Li$_{2}$FeV(P$_{2}$O$_{7}$)$_{2}$ (No. 1) by r²SCAN+U -> average spin moment per Fe atom including induced moments 5 μ_B, average spin moment per V atom including induced moments 2 μ_B
ordered Zr$_{0.5}$Ti$_{0.5}$Zn$_{2}$ (No. 47) by r2SCAN -> average spin moment per Ti atom including induced moments 0.82 μ_B
Cu(HSeO$_{3}$)$_{2}$ (No. 14) by r²SCAN+U -> average spin moment per Cu atom including induced moments 1 μ_B
Tl$_{2}$NbBr$_{4}$F$_{2}$ (No. 139) by r²SCAN+rVV10 -> average spin moment per Nb atom including induced moments 1 μ_B
RbVBrCl4 (C2/m) by r²SCAN+U+rVV10 -> average spin moment per V atom including induced moments 1 μ_B
Ra$_{2}$SrOsO$_{6}$ (radium strontium osmium oxide) (No. 87) by r2SCAN (remark: With all its spins parallel, the crystal lies 7.4 meV per spin above this order in r2SCAN, which is far more than in the model. So its spins don't follow the model, and none of these values can be relied on) -> average spin moment per Os atom including induced moments 1.89 μ_B
La2NiIrO6 (P21/c) by r²SCAN+U -> average spin moment per Ni atom including induced moments 2 μ_B, average spin moment per Ir atom including induced moments 1 μ_B
perovskite NdTiO$_{3}$ by r²SCAN+U -> average spin moment per Ti atom including induced moments 1 μ_B
Sr$_{2}$MgTcO$_{6}$ (strontium magnesium technetium oxide) (No. 225) by r2SCAN -> average spin moment per Tc atom including induced moments 0.99 μ_B
Mn$_{2}$VGe (manganese vanadium germanide) (No. 225) by r2SCAN -> average spin moment per Mn atom including induced moments 3.48 μ_B, average spin moment per V atom including induced moments 2.05 μ_B
KTi(SO₄)₂·H₂O (P2₁/m) by r²SCAN+U -> average spin moment per Ti atom including induced moments 1 μ_B
CaCrNpO6 (P-31c) by r²SCAN+U -> average spin moment per Cr atom including induced moments 3 μ_B
FeIrCl$_{6}$ (iron iridium chloride) (No. 163) by r²SCAN+U+rVV10 -> average spin moment per Fe atom including induced moments 5 μ_B
Rb$_{3}$TiBr$_{6}$ (rubidium titanium bromide) (No. 14) by r²SCAN+U+rVV10 -> average spin moment per Ti atom including induced moments 1 μ_B
intermetallic Y$_{2}$CrIr$_{3}$ (No. 166) by r2SCAN (remark: With all its spins parallel, the crystal lies 25 meV per spin above this order in r2SCAN, which is far less than in the model. So its spins don't follow the model, and none of these values can be relied on) -> average spin moment per Cr atom including induced moments 2.2 μ_B
CsRb$_{5}$ZnFeO$_{5}$ (No. 8) by r²SCAN+U -> average spin moment per Fe atom including induced moments 4 μ_B